crystal; system; method; remark; result
H_i defect in amorphous In-Hf-Zn oxide, cation ratio In:Hf:Zn = 3:1:2; number of atoms: 145, sample index: 1; DD-PBE0; "a learned potential made the glass; the activation energy is too high, to judge by measurements on In-Ga-Zn oxides"; long-range diffusion barrier relative to the most stable site, q = +1 1.16 eV
zinc-blende GaP; S_P-O_P, charge +1, spin 1/2, about Cs symmetry, nucleus: P with 4 Ga at 2.35 to 2.37 Å, 2.37 Å from the atom with the most spin, mean of 2 alike; HSE06; this charge is never the stable one; "∫(ρ↑ − ρ↓) dV over the atom's Voronoi cell 0.082 electrons; site-projected net spin of s character (PAW sphere) 0.007 electrons; spin-up minus spin-down p occupation in the atom's PAW sphere 0.038 electrons; d-projected spin magnetization within the atom's PAW sphere 0.003 electrons"
amorphous-phase SrTiO3; reaction Ti-O + HCl → Ti-Cl + H-O of one molecule with one Ti-O bond, arithmetic mean across 3 typical bonds; PBE0-D3(BJ) on r2SCAN+rVV10 geometries; "the same calculation in r2SCAN+rVV10 missed its lab check on reaction energies; a learned potential made the glass; the search is unsure in glasses with a metal; at some sites the attacked bond doesn't fully break; at some sites it includes a lasting rearrangement of the glass"; E(product) − E(empty glass) − E(free molecule) -0.05 eV
single Nb atom on free-standing ML 1H-WSe2 with an in-plane Se divacancy, both vacancies in the top face at adjacent sites; -; HSE06+rVV10 on r2SCAN+rVV10 geometries; "not checked against measurements; the top is a crossing of two electronic states; from below, a trap on the path costs more to leave; leaving the opening costs more"; "ΔE‡ for downward passage through the sheet, relative to the landing site on the upper face 4.01 eV; through-sheet diffusion barrier from below, starting at the landing site 0.05 eV"
amorphous ternary oxide containing indium and gallium in a mole ratio of 1 to 5; "Ga atom (bonded to 4 O; 3.21 Å from the defect) at interstitial H (charge -1; as a hydroxyl; nearest metals Ga at 2.5 Å, Ga at 2.5 Å, Ga at 2.6 Å, Ga at 2.6 Å and Ga at 3.0 Å)"; r²SCAN; "not checked against measurements; a learned potential made the glass; metals trap two of the electrons, and in HSE06 such forms are almost never as stable as charge +1; without the cell's charged background, about 0.2 eV higher per unit of positive charge; with the core hole its sign may differ"; "initial-state ΔBE(Ga 1s) vs. the Ga mean in the defect-free film -0.19 eV; change in the atom's initial-state Ga 1s binding energy on introducing the defect 0.06 eV"
Ni(111) with an adatom; reaction Ni(CO)3* + CO(g) → Ni(CO)4* at the added Ni atom (originally bonded to 3 Ni), 1.30 nm² cell; RPBE//r2SCAN+rVV10; "not checked against measurements; a ligand lies nearer to the terrace than to the adatom; a state may be metastable"; ΔE of ligand uptake -1.01 eV
anatase O2Ti; Zn_Ti defect, charge 0, atom: Ti with 6 O at 1.78 to 2.04 Å, 3.2 Å from the defect; r2SCAN ΔSCF; "such values missed their lab check, which had only other elements; metastable, as the same atoms form a lower defect"; "Ti 2p core-level shift relative to the perfect crystal -0.34 eV; initial-state component of the titanium 2p XPS chemical shift, referenced to the defect-free host -0.49 eV; ΔEB(Ti 2p) due to final-state effects (vs. the pristine host) 0.15 eV"
diamond(001)-2x1, H-covered except at the site; reaction H2O(g) → OH* + H* (dissociative adsorption) at the two atoms of one dimer (bare C and bare C), periodic surface cell, 1.01 nm²; r2SCAN+rVV10; this method missed its lab check on barriers; "transition-state energy relative to the adsorbed state 0.93 eV; TS energy vs. separated reactants 0.59 eV; reverse activation energy 3.62 eV"
O interstitial near where HfO2 meets the (0001) face of GaN; 5.4 Å into the GaN from interface 2, the N face, (000-1), of GaN against HfO2, bonded to 4 Ga at charge +2, bonded to 2 Ga + 1 N at charge 0; r²SCAN; "one site in one model; shallow levels aren't counted; includes a wider rearrangement of the stack; the defect moves or rebonds away from this site"; "equilibrium charge state with EF = E_VBM of GaN 2 e; stable defect charge state at EF = EC of GaN 0.00 e"
amorphous InGaZnO4 of low density (5.53 g/cm³); "O atom (bonded to 1 In, 1 Ga and 1 Zn; 3.95 Å from the defect) at an O vacancy with one H 3.2 Å away (charge -1; as H on metal; the missing O was bonded to 3 In and 1 Ga; the metals nearest to the vacant site are Zn at 1.4 Å, In at 1.8 Å, In at 2.3 Å, Ga at 3.0 Å and Ga at 3.5 Å)"; HSE06 on r2SCAN geometries; "such values missed their lab check; a learned potential made the glass; metals trap two of the electrons, and in HSE06 such forms are almost never as stable as charge +1; includes a lasting rearrangement of the glass"; ¹⁷O C_Q 4.85 MHz
vapor-phase ligand metathesis of Rh(CH2CHCH2)3 with Zn(C2H5)2 giving Rh(CH2CHCH2)2(C2H5) and Zn(CH2CHCH2)(C2H5); -; transition-state theory with Eckart tunneling on ωB97M-V//ωB97X-D3(BJ); "not checked against measurements; part of the path wasn't followed, so the barrier may be higher; a lower saddle may exist"; "log10 k at 100 °C (high-pressure limit, k in cm³ molecule⁻¹ s⁻¹) -21.8; log10 k at 200 °C (high-pressure limit, k in cm³ molecule⁻¹ s⁻¹) -20.8; log10 k at 300 °C (high-pressure limit, k in cm³ molecule⁻¹ s⁻¹) -20.0; log10 k at 400 °C (high-pressure limit, k in cm³ molecule⁻¹ s⁻¹) -19.5"
beta-Ga2O3; Se_O defect, charge +3, spin 1/2, on the O site with 3 Ga at a mean 1.91 Å, about C1 symmetry, nucleus: O with 3 Ga at 1.85 to 1.97 Å, 2.95 Å from the atom with the most spin; DD-PBE0 on HSE06 geometries; this charge is never the stable one; "isotropic hyperfine interaction with the oxygen-17 nucleus -19.6 MHz; ¹⁷O dipolar hyperfine coupling T (A∥ = a_iso + 2T) -9.44 MHz; ¹⁷O quadrupolar coupling constant CQ 5.85 MHz; ∫(ρ↑ − ρ↓) dV over the atom's Voronoi cell 0.059 electrons"